Simulation summary

K3BiO4 in P-1, #2, neutral potassium vacancy (VK) (site 1 of 3), 32-atom cell by DFT (LDA) -> net spin moment of the cell 0.993 μB, largest spin moment on one atom 0.557 μB
IrN2 in P21/c, Cr substituting for Ir, 1 in 16 by DFT-r2SCAN (remark: doubtful: the moment doesn't fit the electron count, so bands are partly filled on this k-mesh) -> net spin moment of the cell 2.705 μB, largest spin moment on one atom 2.304 μB
Ba3NiO4 in R-3c, #167, substitutional sodium impurity at the barium site (NaBa), 1 in 12 by SCAN+rVV10 -> net spin moment of the cell 9 μB, largest spin moment on one atom 1.567 μB
Sb4Te3 in R-3m, #166, substitutional vanadium impurity at the antimony site (6-fold site), 1 in 16 by DFT-PBEsol (remark: doubtful: the moment doesn't fit the electron count, so bands are partly filled on this k-mesh) -> net spin moment of the cell 2.39 μB, largest spin moment on one atom 2.189 μB
TiMn2S6 in P-3m1, #164, neutral titanium-on-manganese antisite defect (TiMn), 36-atom cell by N12 (remark: doubtful: the moment doesn't fit the electron count, so bands are partly filled on this k-mesh) -> net spin moment of the cell 20.58 μB, largest spin moment on one atom 2.767 μB
Cs3Cd3SCl5Br3 in Cm, #8, middle pair by r²SCAN-L -> net spin moment of the cell 2 μB, largest spin moment on one atom 0.560 μB
barium peroxide in Cmce, #64, neutral barium vacancy (VBa) (site 2 of 2), 24-atom cell by DFT-PBEsol -> net spin moment of the cell 2 μB, largest spin moment on one atom 0.144 μB
GaAl5As4Sb2 in P3m1, #156, substitutional zinc impurity at the aluminum site (ZnAl) (site 2 of 5), 1 in 20 by SCAN+rVV10 (remark: doubtful: the moment doesn't fit the electron count, so bands are partly filled on this k-mesh) -> net spin moment of the cell 0.552 μB, largest spin moment on one atom 0.022 μB
CoCuO3 in R-3, Fe substituting for Co, 1 in 8 by DFT-PBEsol (remark: doubtful: the cells may be in different spin or electronic states, so their differences needn't come from the stated change) -> net spin moment of the cell 0.997 μB
Sc3InAl4N8 in Pm, #6, neutral aluminum vacancy (VAl) (site 3 of 4), 48-atom cell by DFT-r2SCAN -> net spin moment of the cell 3 μB, largest spin moment on one atom 0.564 μB
ferroelectric orthorhombic hafnia, substitutional yttrium impurity at the hafnium site (YHf), 6.25% Y by r²SCAN+D3(BJ) -> net spin moment of the cell 0.998 μB, largest spin moment on one atom 0.102 μB
RbNa2AcI6 in R3, neutral Na vacancy (site 2 of 2), 30-atom cell by DFT-PBEsol -> net spin moment of the cell 0.955 μB, largest spin moment on one atom 0.135 μB
Li2TlBiCl6 in R-3, neutral Cl vacancy, 30-atom cell by AM05 -> net spin moment of the cell 1 μB, largest spin moment on one atom 0.700 μB
γ-GaSe in R3m, Co substituting for Se (site 2 of 2), 1 in 14 by r²SCAN+D3(BJ) -> net spin moment of the cell 1 μB, largest spin moment on one atom 1.558 μB
Ba3ZrTi2O9 in P-3m1, #164, neutral titanium vacancy (VTi), 30-atom cell by DFT-r2SCAN -> net spin moment of the cell 4 μB, largest spin moment on one atom 0.619 μB
AgCl in R3m, S substituting for Cl (site 2 of 4), 1 in 16 by DFT-r2SCAN (remark: doubtful: the moment doesn't fit the electron count, so bands are partly filled on this k-mesh) -> net spin moment of the cell 0.778 μB, largest spin moment on one atom 0.234 μB
Tl2TiFCl4 in P4/mmm, neutral F vacancy, 32-atom cell by DFT-r2SCAN -> net spin moment of the cell 5 μB, largest spin moment on one atom 1.026 μB
Tl2ReCl6 in Fm-3m, Te substituting for Cl, 1 in 24 by DFT-r2SCAN (remark: not the ground state) -> net spin moment of the cell 11 μB, largest spin moment on one atom 2.014 μB
W3Se2Te4 in P3m1, #156, substitutional nitrogen impurity at the selenium site (NSe) (site 2 of 2), 1 in 8 by BEEF-vdW (remark: doubtful: the moment doesn't fit the electron count, so bands are partly filled on this k-mesh) -> net spin moment of the cell 0.675 μB, largest spin moment on one atom 0.136 μB
tugtupite (Na4BeAlSi4O12Cl), substitutional cadmium impurity at the sodium site (CdNa), 1 in 8 by PBEsol+D3(BJ) -> net spin moment of the cell 1 μB, largest spin moment on one atom 0.243 μB
Ba3Sr4O7 in Immm, #71, substitutional phosphorus impurity at the oxygen site (PO) (site 4 of 4), 1 in 14 by DFT-r2SCAN -> net spin moment of the cell 1 μB, largest spin moment on one atom 0.623 μB
niobium trisulfide-I, substitutional manganese impurity at the niobium site (MnNb) (site 2 of 2), 1 in 8 by GAM -> net spin moment of the cell 4 μB, largest spin moment on one atom 3.998 μB
CaTiF6 in C2/m, Y substituting for Ca, 1 in 4 by BEEF-vdW -> net spin moment of the cell 1 μB, largest spin moment on one atom 0.350 μB
ScZn2SbO6 in R3, #146, neutral antimony vacancy (VSb), 40-atom cell by DFT-r2SCAN -> net spin moment of the cell 5 μB, largest spin moment on one atom 0.756 μB
Fe2PtNi in I4/mmm, #139, neutral iron vacancy (VFe), 32-atom cell by DFT-HSE06 (remark: doubtful) -> net spin moment of the cell 57.23 μB
chalcopyrite AGSe, substitutional titanium impurity at the gallium site (TiGa), 1 in 8 by r²SCAN+rVV10 -> net spin moment of the cell 1 μB, largest spin moment on one atom 0.838 μB
L12 VRh3, substitutional chromium impurity at the vanadium site (Cr_{V}), 1 in 8 by DFT-r2SCAN (remark: doubtful) -> net spin moment of the cell 2.303 μB
CuAl2-type iron digermanide, substitutional hafnium impurity at the iron site (HfFe), 1 in 8 by DFT-r2SCAN (remark: doubtful) -> net spin moment of the cell 11.02 μB
Na5Co2S4Br in Imm2, Sb substituting for S, 1 in 12 by DFT-PBEsol -> net spin moment of the cell 1 μB, largest spin moment on one atom 1.771 μB
CsAu3S2 in P-3m1, P substituting for S, 1 in 12 by DFT-PBEsol -> net spin moment of the cell 1 μB, largest spin moment on one atom 0.235 μB
lutetium trifluoride in Pm-3m, #221, neutral native lutetium interstitial (Lu_{i}), 32-atom cell by N12 -> net spin moment of the cell 1 μB
Cs2GeAs2 in Ibam, #72, substitutional selenium impurity at the arsenic site (SeAs), 1 in 12 by DFT-r2SCAN -> net spin moment of the cell 1 μB, largest spin moment on one atom 0.178 μB